Computed values

## HfTaSi (space group Pnma)
PET-OMat-S (machine-learned potential) results
E_form: -0.68 eV atom⁻¹

## ordered Ta0.5Nb0.5Au4Ag (space group P4/mmm), (1+1) SL
GAM results
mean atomic volume: 18.5 A^3/atom

## InGaSe3 (space group R3m)
r2SCAN+D3(BJ) results
hole effective mass m_h* harmonically averaged over directions: 0.701 mₑ

## In4HgSeTe2 (space group P2/m)
r²SCAN results
a: 7.249 Å
unit cell dimension b: 4.360 Å
c-axis lattice parameter: 7.630 Å
theoretical density: 7.254 g/cm^3
mean NN distance: 2.987 Å
β angle of the conventional unit cell: 109.3 °